DFT results

rhombohedral Sc4AuAg2In (space group R-3m) was studied in HSE06, where its lowest optical phonon at the zone centre (negative if imaginary) equals 38.98 cm⁻¹. Within r²SCAN, orthorhombic CoNiSi2 (space group Pmc21) ((001) in-plane biaxial strain of +1%) is found to have a volume of 11.8 Å³/atom. TiNiAl2 (space group P4/mmm) was studied in PBEsol+DMFT, where its largest lasting moment of a d shell in the paramagnet equals 0.256 μB, its largest instantaneous moment of a d shell equals 1.656 μB and its mass enhancement of the quasiparticles equals 1.251. monoclinic WMo2TaO8 (space group P2/m) was studied in r²SCAN, where its volume equals 11.3 Å³/atom. tetragonal Nb6WPd (space group I4/mmm) was studied in SevenNet-0 (machine-learned potential), where its elastic constant C44 equals 10.23 GPa, its Poisson's ratio (Hill average) equals 0.461, its longitudinal speed of sound in a polycrystal equals 4.711 km/s, its transverse speed of sound in a polycrystal equals 1.274 km/s and its elastic Debye temperature equals 166.3 K. Ta7W (space group R-3m) was studied in revTPSS, where its density of states within about 0.2 eV of the Fermi level equals 1.162 states/eV per atom. tetragonal RuTiTaO6 (space group P42nm) ((001) in-plane biaxial strain of -1%) was studied in r²SCAN, where its strain normal to the (001) plane equals 1.105 %. orthorhombic Pb2Cd2S3Se (space group Pmm2) was studied in HSE06, where its lattice constant a equals 4.360 Å, its lattice constant b equals 8.943 Å, its lattice constant c equals 6.422 Å, its density equals 5.400 g/cm³ and its mean distance to the nearest neighbour equals 2.659 Å. TiCo4Al3 (space group P4/mmm) (-2.4% biaxial strain in the (110) plane) was studied in r²SCAN, where its volume equals 11.3 Å³/atom. triclinic CuFeBr2I2 (space group P1) ((010) in-plane biaxial strain of +1%) was studied in r²SCAN, where its net magnetic moment equals 0.00 μB/atom. Within r²SCAN, TlSe-type In0.5Ga0.5Te (under uniaxial strain of +2% in the [100] direction) is found to have a volume of 31.2 Å³/atom. In the lab, Y2C3 (Pu2C3 type, I-43d) shows a density of 5.09 g/cm³ (X-ray density; prepared at 70 kbar, 1300 C, X-ray diffraction). cubic Y2C3 (space group I-43d) (under uniaxial strain of +0.8% in the [001] direction) was studied in r²SCAN, where its density equals 5.047 g/cm³, its mean distance to the nearest neighbour equals 1.801 Å, its shortest distance from C to its first shell of neighbours equals 1.331 Å, its longest distance from C to its first shell of neighbours equals 1.335 Å and its mean transverse strain equals -0.150 %.